Cu₂MnSiTe₄ (space group I4̄2m, no. 121) / r2SCAN / density 5.49 g/cm³ / energy above competing phases 21 meV/atom / cohesive energy 3.33 eV/atom
NbGeAs (space group P4/nmm, no. 129) / r2SCAN / density 7.82 g/cm³ / energy above competing phases 22 meV/atom / cohesive energy 4.90 eV/atom / states at Fermi level 0.31 per eV per atom
Ta₄C₃ (space group R3m, no. 160) / r²SCAN+rVV10 / density 14.75 g/cm³ / energy above competing phases 59 meV/atom / cohesive energy 8.75 eV/atom / states at Fermi level 0.19 per eV per atom
Bi₇Al₁₆NbSe₃₂ (space group I4, no. 79) / r2SCAN / density 4.83 g/cm³ / energy above competing phases 33 meV/atom / cohesive energy 3.72 eV/atom
Li3NiGa (space group R3m) / r2SCAN / density 3.64 g/cm³ / energy above competing phases 27 meV/atom / cohesive energy 2.63 eV/atom / states at Fermi level 0.42 per eV per atom
BaMgF₄ (space group Cmc2₁, no. 36) / r2SCAN / density 4.54 g/cm³ / energy above competing phases 4 meV/atom / cohesive energy 5.23 eV/atom [lab value: density = 4.539 g/cm³ (orthorhombic, 293 K, X-ray density)]
B2 WMo / r2SCAN / density 14.74 g/cm³ / energy above competing phases -5 meV/atom / cohesive energy 6.81 eV/atom / states at Fermi level 0.45 per eV per atom
La₂(CN₂)₃ (space group C2/c, no. 15) / r²SCAN+rVV10 / density 4.34 g/cm³ / energy above competing phases 12 meV/atom / cohesive energy 6.43 eV/atom
V₆CoSi (space group Pm3̄, no. 200) / r2SCAN / density 6.49 g/cm³ / cohesive energy 4.98 eV/atom / states at Fermi level 1.285 per eV per atom
Rb₃BP₂ (space group C2/c, no. 15) / r²SCAN+rVV10 / density 2.87 g/cm³ / energy above competing phases -118 meV/atom / cohesive energy 3.19 eV/atom
Li₂CeCl₆ (space group P3̄1m, no. 162) / r²SCAN+rVV10 / density 2.83 g/cm³ / energy above competing phases 20 meV/atom / cohesive energy 3.92 eV/atom
HfFeP (space group Pnma, no. 62) / r²SCAN+rVV10 / density 10.55 g/cm³ / energy above competing phases 20 meV/atom / cohesive energy 6.04 eV/atom / states at Fermi level 0.40 per eV per atom
Cd₄TeS₃ (space group R3m, no. 160) / r²SCAN+rVV10 / density 5.14 g/cm³ / energy above competing phases 39 meV/atom / cohesive energy 2.81 eV/atom
Ni₃CuN (space group Pm3̄m, no. 221) / r2SCAN / density 8.30 g/cm³ / energy above competing phases -16 meV/atom / cohesive energy 4.55 eV/atom / states at Fermi level 0.65 per eV per atom
orthorhombic LaScO₃ / r²SCAN+rVV10 / density 5.83 g/cm³ / energy above competing phases -72 meV/atom / cohesive energy 7.30 eV/atom [lab value: density = 5.786 g/cm³ (perovskite, from unit-cell volume)]
CaAl₂Si₆O₁₆ (space group P1, no. 1) / r2SCAN / density 2.60 g/cm³ / energy above competing phases 21 meV/atom / cohesive energy 6.43 eV/atom
Cr3GeC (space group Cmcm) / r2SCAN / density 6.77 g/cm³ / energy above competing phases -6 meV/atom / cohesive energy 4.43 eV/atom / states at Fermi level 0.45 per eV per atom
Tl₃TaSe₄ (space group I4̄3m, no. 217) / r2SCAN / density 7.26 g/cm³ / energy above competing phases -61 meV/atom / cohesive energy 3.75 eV/atom
Mg₂CdSe₃ (space group Cc, no. 9) / r2SCAN / density 4.07 g/cm³ / energy above competing phases 4 meV/atom / cohesive energy 3.24 eV/atom
HfRh₆Al₅ (space group Cmmm, no. 65) / r2SCAN / density 9.23 g/cm³ / energy above competing phases 23 meV/atom / cohesive energy 5.87 eV/atom / states at Fermi level 0.30 per eV per atom
Rh₂WO₆ (space group P4₂/mnm, no. 136) / r2SCAN / density 8.31 g/cm³ / energy above competing phases -5 meV/atom / cohesive energy 5.50 eV/atom / states at Fermi level 0.03 per eV per atom
CdBiSb (space group C2/m, no. 12) / r²SCAN+rVV10 / density 8.17 g/cm³ / energy above competing phases 152 meV/atom / cohesive energy 2.13 eV/atom / states at Fermi level 0.26 per eV per atom
δ-Pd₂Al₃ / r2SCAN / density 6.14 g/cm³ / cohesive energy 4.60 eV/atom / states at Fermi level 0.217 per eV per atom [lab value: density = 6.132 g/cm³ (X-ray)]
ThMg15 (space group P-6m2) / BEEF-vdW / density 2.54 g/cm³ / energy above competing phases 45 meV/atom / states at Fermi level 0.45 per eV per atom
YNi4As (space group Cmmm) / r2SCAN / density 8.05 g/cm³ / energy above competing phases 110 meV/atom / cohesive energy 4.76 eV/atom / states at Fermi level 0.68 per eV per atom
LaMg2Ni9 (space group R-3m) / r2SCAN / density 7.39 g/cm³ / energy above competing phases 8 meV/atom / cohesive energy 4.30 eV/atom / states at Fermi level 0.67 per eV per atom [lab value: density = 7.11 g/cm³]
LiNi2O4 (space group Imma) / r²SCAN+U / density 4.84 g/cm³ / energy above competing phases -8 meV/atom
PbZn₇In₁₆O₃₂ (space group P4̄3m, no. 215) / r²SCANh / density 6.93 g/cm³ / energy above competing phases 41 meV/atom
PdPt₂Sb₂ (space group R3̄m, no. 166) / r²SCAN+rVV10 / density 12.49 g/cm³ / energy above competing phases 8 meV/atom / cohesive energy 4.87 eV/atom / states at Fermi level 0.35 per eV per atom
ZrTaN₃ (space group Pnma, no. 62) / r2SCAN / density 9.83 g/cm³ / energy above competing phases 75 meV/atom / cohesive energy 7.05 eV/atom / states at Fermi level 0.08 per eV per atom
BaGdCuO₂(BO₃) (space group P4bm, no. 100) / r2SCAN / density 6.70 g/cm³ / energy above competing phases -3 meV/atom / cohesive energy 6.07 eV/atom
BaTi₆O₁₃ (space group P1̄, no. 2) / r2SCAN / density 4.56 g/cm³ / energy above competing phases 1 meV/atom / cohesive energy 6.72 eV/atom